First-principles data

| Crystal | Space group | System | Method | Result | experiment |
|---|---|---|---|---|---|
| Ta2NbSe2 | I4/mmm | - | vdW-DF3-opt2 | formation energy per atom -0.5 eV/atom | - |
| GeH3F | Cmc21 | - | HSE | calculated Eg (direct) 6.90 eV | - |
| BCN | P3m1 | - | r²SCAN | high-frequency relative permittivity 4.96; minimum optical phonon frequency at q = 0 438 cm^-1; highest zone-centre phonon wavenumber with the longitudinal-optical (LO) correction 1299 cm^-1; mean infrared-active phonon frequency 1051 cm^-1 | - |
| YTl2 | P6/mmm | - | r²SCAN | formation energy per atom -0.2 eV/atom | - |
| CaIn2P2 | P63/mmc | gap: HSE06, wavelength: 589, thickness: 500 | r2SCAN with independent particles and HSE06's gap | high-frequency dielectric constant ε∞ in the independent-particle approximation 10.04 | - |
| FeAsS | P21212 | - | r²SCAN | mass density 6.29 g/cm^3; energy relative to the most stable decomposition products 95 meV/atom; cohesive energy (E_coh) 3.77 eV/atom | FeAsS (arsenopyrite, P21/c): density = 6.1 g/cm³ |
| BeTi3N4 | R3m | - | r2SCAN+rVV10, from the optical spectrum | intraband plasma energy ħω_p 3.78 eV | - |
| LiMgZn3P3 | Cm | - | r²SCAN | volume per atom 18 Å^3/atom | - |
| CsTl3I4 | Cmmm | - | DD-r2SCANH with spin-orbit coupling | offset of the lowest direct gap above the band gap computed with DD-r²SCANH 0.00 eV | - |
| Th3Ni3Sb4 | I-43d | element: Sb | r2SCAN+rVV10, harmonic | r2SCAN+vdW rms vibrational amplitude of Sb per Cartesian direction at 298 K 0.069 Å | - |
| HfTaTc | I4mm | - | isotropic Eliashberg theory in PBEsol | superconducting transition temperature from isotropic Eliashberg theory 0.0 K | - |
| Na2LiVO4 | I-4 | - | r²SCAN | magnetic moment 0.0 Bohr magnetons per atom | - |
| Ca2PtSiI | R3m | wavelength: 633, thickness: 10 | r²SCAN | C*ab 22; total solar absorptance of a smooth, flat surface 58 %; visible light transmission (VLT) at 10 nm film thickness 67 %; spectral bandwidth of optical hyperbolicity 0.50 eV; reflectance difference between polarizations at 633 nm 28 points | - |
| Bi2MgTeO6 | R-3 | - | r²SCAN | mass density 7.59 g/cm^3; energy relative to the most stable decomposition products 223 meV/atom; cohesive energy (E_coh) 3.95 eV/atom | - |
| K3BiO4 | Pmn21 | - | r2SCAN+rVV10 | formation energy per atom -1.4 eV/atom | - |
| CsAgCl2 | P4/nmm | - | r2SCAN+rVV10 | mass density 4.25 g/cm^3; energy relative to the most stable decomposition products -7 meV/atom; cohesive energy (E_coh) 3.16 eV/atom | - |